## Au3Ag2S5 (space group C2/m)
HSE06 hybrid DFT results
calculated least direct gap: 1.40 eV
calculated band gap with spin-orbit coupling: 1.16 eV

## zinc aluminum telluride (space group I-4)
HSE06+D3 results
calculated least direct gap: 2.55 eV
density: 5.15 g/cm³
energy above competing phases: -31 meV/atom
observed: density = 4.95 g/cm³ (defect chalcopyrite, structure assignment uncertain)